When Au3TaTe4 [P-43m] is calculated with r2SCAN+rVV10, the volume is 30.0 Å³/atom.
When K$_2$NpO$_6$Y [Fm$\bar{3}$m] is calculated with r2SCAN meta-GGA, the volume is 15.5 Å³/atom.
When Al$_2$NpSi [P4/mmm] is calculated with r2SCAN meta-GGA, the largest atomic moment is 3.34 μB, the magnetisation is 0.00 T, the size of the spin polarisation at Fermi level is 0.0 % and the lead of parallel spins over the best other order is -63.9 meV per magnetic atom.
We ran r2SCAN meta-GGA on Al2O3: the α-Al2O3(0001) surface with 1 O and 3 H added, structure 43e8f7 and found that its energy from the start is -2.86 eV.
We ran r2SCAN meta-GGA on the (310) surface of Ca2DySi3 [Pnma] and found that its work function is 3.34 eV.
When AlGaS$_3$ [Pnma] is calculated with HSE06 hybrid DFT, the computed band gap is 3.31 eV.
When AlCu$_2$ [Cmcm] is calculated with r2SCAN meta-GGA, the energy of formation is -0.23 eV/atom. Experiment gives AlCu2 (phase not stated) a formation enthalpy of -16.5 kcal/mol, or -0.239 eV/atom (298 K).
When CuLiO$_4$Sr$_2$ [I4/mmm] is calculated with r2SCAN meta-GGA, the net moment is 0.00 μB/atom.